Calculated properties

Ti2Pd3 (Cmcm) was studied in r2SCAN (remark: doubtful: it includes the strain energy of another functional's geometry), where its E_form equals -0.62 eV per atom.

RuNiPtAl3 (#12) was studied in r2SCAN, where its theoretical bandgap energy equals 0.00 eV.

Within MACE-MPA-0 (machine-learned potential), a neutral As-on-P antisite in Al2PAs (P3m1) (under +1.2% of biaxial strain in the (0001) plane, 36-atom cell, from the pure elements) is found to have a formation energy of 0.22 eV.

Within LDA, RuPtCu2Al8 (C222) is found to have a density of states within about 0.4 eV of the Fermi energy of 0.427 states/eV per atom.

Within PBE, La2Pd4Zn3Ge3 (#191) is found to have an average volume per atom of 19.2 Å3/atom.

A neutral Mo interstitial in WMo3S8 (Pmm2) (24-atom cell, from the pure elements) was studied in PBE (remark: doubtful: it includes the strain energy of another functional's geometry), where its formation energy equals 2.75 eV.

N substituting for O (6-fold site) in A-type Y2O3 (P-3m1) (11.1% N) was studied in PBEsol, where its total spin magnetic moment of the cell equals 1 μ_B and its maximum local spin moment equals 0.687 μ_B.

Within vdW-DF-cx, Zr substituting for Ti in HfTi2N3 (I4/mmm) (25% Zr) is found to have a density of states within about 0.4 eV of the Fermi energy of 0.374 states/eV per atom.

The (001) facet of rock-salt CaO (thickness t = 14.3 Å) was studied in PBEsol, where its surface energy σ equals 0.72 J/m². Experimentally, CaO (Fm-3m) has a mean surface energy of 1.31 J/m² (heat of solution).

The (110) facet of ordered MgS0.5Se0.5 (#123) (thickness t = 13.3 Å) was studied in r²SCAN+rVV10 (remark: doubtful: it includes the strain energy of another functional's geometry), where its surface energy σ equals 0.54 J/m².

Within LDA, the (110) surface of WMoSi4 (P4/mmm) (6.8 Å film) is found to have a surface energy σ of 2.54 J/m².

A neutral N vacancy (next to 3 Cr and 3 W) in W2MoCrN4 (Cm) (24-atom cell) was studied in r2SCAN (remark: doubtful), where its density of states within about 0.4 eV of the Fermi energy equals 0.481 states/eV per atom.

Within PBEsol, In4AlP3Sb2 (#8) is found to have a unit-cell edge length a of 7.420 angstrom, a b of 4.284 angstrom and a unit cell dimension c of 17.68 angstrom.

Within HSE06@PBE, an atomically thin sheet of ZrSSe (#156) (number of layers: 2) is found to have a theoretical bandgap energy of 1.58 eV. Measurements on ZrSSe (P-3m1) find a band gap of 1.46 eV (single crystal, n-type, approximate).

Within LDA, the (11-20) surface of Si2CGe (R3m) (3.4 Å film) is found to have an EA of 4.35 eV.

Within PBE, the (010) surface of Nb6AsP5 (Imm2) (15.0 Å film) (remark: doubtful: it includes the strain energy of another functional's geometry) is found to have a surface energy σ of 2.65 J/m².

The (10-10) facet of InGaO3 II (thickness t = 5.8 Å) was studied in PBEsol, where its valence band maximum below the vacuum level equals 6.39 eV.

Sn_Al (site 1 of 2) in InAl2As3 (#156) (-1% biaxial strain in the (0001) plane (cubic {111}), 1 in 8 substituted) was studied in AM05 (remark: doubtful: it includes the strain energy of another functional's geometry), where its substitutional energy equals 1.54 eV.

V_Si^× in ordered W0.5Mo0.5Si (#187) (simulation box of 36 atoms) was studied in PBE, where its density of states within about 0.4 eV of the Fermi energy equals 0.508 states/eV per atom.

The (010) facet of ordered AlAs0.5Sb0.5 (#8) (thickness t = 7.9 Å) was studied in PBEsol, where its vacuum work function equals 4.48 eV.

Within LDA, a sheet of Janus SnSSe (P3m1) (2 layers) (remark: doubtful) is found to have a valence band maximum below the vacuum level of 6.01 eV.

BiSb3S3Te3 (#8) was studied in PBE+D3(BJ), where its theoretical bandgap energy equals 0.55 eV.

The (111) facet of HgAg3 (#221) (thickness t = 7.1 Å) was studied in LDA (VWN)+SOC, where its density of states within about 0.2 eV of the Fermi energy equals 0.285 states/eV per atom.

Within LDA, Nb2W2S5Te2Se (Pm) is found to have a theoretical bandgap energy of 0.00 eV.